Calculated properties

Calculations on L10 PtMn(101) (8.9 Å thick film) with r²SCAN (remark: not the ground state) yield an average nearest-neighbour interatomic distance of 2.657 Å, a distance between the top and bottom atomic planes of the slab of 6.918 Å and a closest atom–atom distance of 2.608 Å. With GGA-PBE, we obtain for the (11-20) surface of AuYS2 [P3m1] (11.0 Å film) (remark: doubtful: the cells may differ in a second way, such as a distortion that only some of them made, so their differences needn't come from the stated change) an average nearest-neighbour interatomic distance of 2.481 Å and a closest atom–atom distance of 2.355 Å. Calculations on the (001) surface of Ca2VN3 [C2/c] (5.7 Å film) with GGA-PBEsol yield an average nearest-neighbour interatomic distance of 1.945 Å, a distance between the top and bottom atomic planes of the slab of 4.673 Å and a closest atom–atom distance of 1.702 Å. With GGA-PBEsol, we obtain for a (10-10)-oriented slab of Ta$_{2}$GaC (slab thickness of about 8 Å, indexed in the ordered cell, Ga atoms nearest the surface replaced with Mg) an average nearest-neighbour interatomic distance of 2.304 Å, a vertical height h between the lowest and highest atoms of 7.677 Å and a substituent–host NN distance in the slab of 2.929 Å. With GGA-PBEsol, we obtain for Al$_{2}$Cu(100) [C2/m, #12] (11.9 Å thick film) an average nearest-neighbour interatomic distance of 2.552 Å, a distance between the top and bottom atomic planes of the slab of 10.68 Å and a closest atom–atom distance of 2.442 Å. With GGA-PBEsol, we obtain for the (100) surface of LaCu2Ge2 [I4/mmm] (6.3 Å film) an average nearest-neighbour interatomic distance of 2.551 Å, a distance between the top and bottom atomic planes of the slab of 4.486 Å and a closest atom–atom distance of 2.386 Å. Calculations on a freestanding sheet of ZrSn$_{2}$S$_{6}$ [C2/m, #12] (2 layers thick) with r²SCAN+D3(BJ) yield an average nearest-neighbour interatomic distance of 2.560 Å, a vertical height h between the lowest and highest atoms of 8.902 Å and a mean interlayer distance of 5.963 Å. Calculations on the (11-20) surface of In2AlNSb2 [P3m1] (6.2 Å film) with GGA-PBEsol yield an average nearest-neighbour interatomic distance of 2.353 Å, a distance between the top and bottom atomic planes of the slab of 5.273 Å and a closest atom–atom distance of 1.801 Å. With GGA-PBE, we obtain for TiAlAs(010) [Fdd2, #43] (11.1 Å thick film) an average nearest-neighbour interatomic distance of 2.627 Å, a distance between the top and bottom atomic planes of the slab of 9.334 Å and a closest atom–atom distance of 2.562 Å. Calculations on ordered Cd$_{0.8}$Hg$_{0.2}$S(11-20) [R3m, #160] (8.4 Å thick film) with GGA-PBE yield an average nearest-neighbour interatomic distance of 2.507 Å, a distance between the top and bottom atomic planes of the slab of 6.825 Å and a closest atom–atom distance of 2.488 Å. With GGA-PBEsol, we obtain for the (001) surface of HfNbN2 [Pmmn] (15.8 Å film) an average nearest-neighbour interatomic distance of 2.189 Å, a distance between the top and bottom atomic planes of the slab of 14.47 Å and a closest atom–atom distance of 2.148 Å. With GGA-PBEsol, we obtain for BaMgGe(100) [P4/nmm, #129] (6.9 Å thick film) an average nearest-neighbour interatomic distance of 2.938 Å, a distance between the top and bottom atomic planes of the slab of 4.808 Å and a closest atom–atom distance of 2.648 Å. Calculations on the (001) surface of C49 TiSi2 [Cmcm] (5.4 Å film) with GGA-PBE yield an average nearest-neighbour interatomic distance of 2.492 Å, a distance between the top and bottom atomic planes of the slab of 3.784 Å and a closest atom–atom distance of 2.377 Å. With PBE+D3(BJ), we obtain for a sheet of HfSnSe4 [C2/m] (1 layer) an average nearest-neighbour interatomic distance of 2.670 Å, a vertical height h between the lowest and highest atoms of 3.368 Å, a lattice parameter a of 3.779 Å and a b of 13.15 Å. Calculations on a freestanding sheet of TaIrTe$_{4}$ [Pmn2$_{1}$, #31] (1L) with PBE+D3(BJ) yield an average nearest-neighbour interatomic distance of 2.702 Å, a vertical height h between the lowest and highest atoms of 4.044 Å, a lattice parameter a of 3.744 Å and a b of 12.40 Å. Calculations on AuCuSn$_{2}$(001) [Pnnm, #58] (4.4 Å thick film) with GGA-PBE yield an average nearest-neighbour interatomic distance of 2.687 Å, a distance between the top and bottom atomic planes of the slab of 2.459 Å and a closest atom–atom distance of 2.672 Å. Calculations on the (010) surface of Ta2WMo [Immm] (9.2 Å film) with GGA-PBEsol yield an average nearest-neighbour interatomic distance of 2.714 Å, a distance between the top and bottom atomic planes of the slab of 6.912 Å and a closest atom–atom distance of 2.678 Å. Calculations on a (100)-oriented slab of FeCoNi (t$_{film}$ ≈ 12 Å, surface ∥ parent {0001}_hex, Pt replacing the outermost Co) with DFT-LDA yield an average nearest-neighbour interatomic distance of 2.400 Å, a vertical height h between the lowest and highest atoms of 10.28 Å and a substituent–host NN distance in the slab of 2.421 Å. Calculations on ordered W$_{0.5}$Mo$_{0.5}$Si$_{2}$(100) [Cmmm, #65] (6.8 Å thick film) with GGA-PBE yield an average nearest-neighbour interatomic distance of 2.557 Å, a distance between the top and bottom atomic planes of the slab of 4.597 Å and a closest atom–atom distance of 2.525 Å. With GGA-PBEsol, we obtain for the (001) surface of WMo2 [Fmmm] (13.3 Å film) an average nearest-neighbour interatomic distance of 2.666 Å, a distance between the top and bottom atomic planes of the slab of 10.92 Å and a closest atom–atom distance of 2.643 Å. Calculations on a freestanding sheet of 4H-PbI$_{2}$ (3 layers thick) with PBE+D3(BJ) yield an average nearest-neighbour interatomic distance of 3.241 Å, a vertical height h between the lowest and highest atoms of 17.84 Å and a mean interlayer distance of 7.019 Å. Calculations on a freestanding sheet of GeAsSe [Pnna, #52] (1L) with r²SCAN+D3(BJ) yield an average nearest-neighbour interatomic distance of 2.390 Å, a vertical height h between the lowest and highest atoms of 3.384 Å, a lattice parameter a of 5.040 Å and a b of 10.21 Å. Calculations on LiCoF$_{4}$(010) [P2$_{1}$/c, #14] (9.6 Å thick film) with r²SCAN (remark: not the ground state) yield an average nearest-neighbour interatomic distance of 1.860 Å, a distance between the top and bottom atomic planes of the slab of 8.998 Å and a closest atom–atom distance of 1.773 Å. Calculations on a freestanding sheet of Bi$_{2}$Te$_{3}$ [R-3m, #166] (2 layers thick) with PBE+D3(BJ) yield an average nearest-neighbour interatomic distance of 3.099 Å, a vertical height h between the lowest and highest atoms of 17.72 Å and a mean interlayer distance of 10.16 Å.